With ωB97M-V//ωB97X-D3(BJ), we obtain for the gas-phase electron-impact dissociative ionization SbO(OH) + e⁻ → OH⁺ + SbO + 2e⁻ (remark: not checked against measurements) a thermochemical threshold at 0 K of 16.64 eV.
Calculations on the gas-phase dissociative ionization e⁻ + WCl5(PMe3) → WCl4(PMe3)⁺ + Cl + 2 e⁻ with PBE0-D3(BJ)//ωB97X-D3(BJ) (remark: not checked against measurements) yield a thermochemical threshold at 0 K of 9.99 eV.
Calculations on the gas-phase ion-pair formation e⁻ + MeOH → CH2OH⁺ + H⁻ + e⁻ (parent molecule: methanol) with PBE0-D3(BJ)//ωB97X-D3(BJ) (remark: not checked against measurements) yield a thermochemical threshold at 0 K of 10.98 eV.
With B2GP-PLYP-D3(BJ)//ωB97X-D3(BJ), we obtain for the gas-phase dissociative ionization e⁻ + Ta(NEt2)3 → Ta(NEt2)2 + NEt2⁺ (rearranged) + 2 e⁻ (remark: not checked against measurements) a thermochemical threshold at 0 K of 8.85 eV.